Calculated properties

Task: estimate the PBEsol result for a (001)-oriented surface of MnMg2B6 (C2/m, No. 12) (18.4 Å film).
Answer: surface energy 1.96 J/m2

Q: What does PBEsol give for the (110) surface of AuCu2Al (Pmmm) (8.8 Å film)?
A: The computed band gap is 0.00 eV.

Q: What does HSE06@PBE give for the (110) surface of Ba2YTaO6 (Fm-3m) (6.0 Å film)?
A: The ionization energy is 6.13 eV.

Q: What does AM05 give for Ti3CN2 (P-3m1, No. 164)?
A: The density of states within about 0.4 eV of the Fermi level is 0.364 states/eV per atom.

Q: What does PET-OMat-S (machine-learned potential) give for BaCaMo2O8 (I-4)?
A: The volume is 15.5 Å³/atom.

Q: What does LDA give for K6SO5 (P31m, No. 157) (remark: doubtful: the cell and its end members may not have kept one structure)?
A: The energy of mixing from KS and KO in the P-62m structure is -2.957 meV/atom.

Task: estimate the PBE result for a (001)-oriented surface of ordered Sn0.5Ge0.5O2 (I4_1/a, No. 88) (5.5 Å film).
Answer: electron affinity 6.46 eV

Q: What does RPBE give for MoCrW2O12 (Pmm2, No. 25)?
A: The computed band gap is 1.24 eV.